crystal; symmetry; system; theory; remark; result
hcp Al; P6_3/mmc; [1-100], [0001] shear strain component = +1.2%; r2SCAN-L; -; "density of states within about 0.2 eV of the Fermi energy 0.406 states/eV per atom; average Fermi velocity 14.44 10⁵ m/s; E_strain 0.506 meV per atom; shear stress 0.546 GPa"
Hf2NbAl; P4/mmm; keeping the Hf2ZrAl lattice; SCAN+rVV10; -; "density of states within about 0.2 eV of the Fermi energy 0.856 states/eV per atom; average Fermi velocity 3.602 10⁵ m/s"
ScTaGa; P4/nmm; -; DFT-PBEsol; doubtful; density of states within about 0.2 eV of the Fermi energy 0.616 states/eV per atom
ScCu2; P6/mmm; on the lattice of ScZn2; SCAN; -; "density of states within about 0.2 eV of the Fermi energy 0.695 states/eV per atom; average Fermi velocity 4.694 10⁵ m/s"
W5Mo; P4/mmm; on the lattice of Nb5Mo; LDA (VWN); -; density of states within about 0.2 eV of the Fermi energy 0.544 states/eV per atom
MgScZn4; Pmmm; -; SOGGA11; -; density of states within about 0.2 eV of the Fermi energy 0.458 states/eV per atom
HfZrTa2Ge2; I4mm; -; mBEEF; -; density of states within about 0.2 eV of the Fermi energy 0.443 states/eV per atom
Au3Ag3Sn2; P-6m2; -; r2SCAN+rVV10; -; density of states within about 0.2 eV of the Fermi energy 0.251 states/eV per atom
Zr2TiMoN4; I4/mmm; -; DFT-r2SCAN; -; density of states within about 0.2 eV of the Fermi energy 0.603 states/eV per atom
Ag5Al; P4/mmm; -; DFT (LDA); -; density of states within about 0.2 eV of the Fermi energy 0.281 states/eV per atom
HfMoS3Te; P3m1; +0.8% biaxial strain parallel to (0001); DFT (LDA); -; "density of states within about 0.2 eV of the Fermi energy 0.336 states/eV per atom; E_strain 1.594 meV per atom; average in-plane normal stress (+ tensile, − compressive) 1.702 GPa"
kotulskite (PdTe); P6_3/mmc; -; DFT (LDA); -; "density of states within about 0.2 eV of the Fermi energy 0.495 states/eV per atom; average Fermi velocity 5.968 10⁵ m/s"
LaFe2Ge2; I4/mmm; +1.6% [100] uniaxial strain; DFT (LDA); -; "density of states within about 0.2 eV of the Fermi energy 0.727 states/eV per atom; E_strain 1.913 meV per atom; longitudinal stress in uniaxial tension (+) or compression (−) 2.618 GPa"
Mn2FeSi; P4/mmm; -; DFT (LDA); -; "density of states within about 0.2 eV of the Fermi energy 0.976 states/eV per atom; average Fermi velocity 2.665 10⁵ m/s; degree of spin polarisation around EF -8.45 %; max. atomic spin moment ms 1.921 μB"
KTlGe; P-6m2; -; DFT-PBEsol; -; density of states within about 0.2 eV of the Fermi energy 0.138 states/eV per atom
Ti5Ir; P4/mmm; -; DFT-HSE06; -; "density of states within about 0.2 eV of the Fermi energy 0.719 states/eV per atom; arithmetic mean of the Voigt and Reuss shear moduli 79.42 GPa; modulus of elasticity (Hill average) 201.9 GPa; elastic stiffness constant C11 300.5 GPa; elastic stiffness constant C12 68.76 GPa; elastic stiffness constant C13 117.7 GPa"